When Ca2Si2AsP2Br3 (Cm) is calculated with PBEsol (remark: doubtful: the cell and its end members may not have kept one structure), the mixing energy relative to Ca2Si2As3Br3 and Ca2Si2P3Br3 in the Cm structure is 6.352 meV/atom.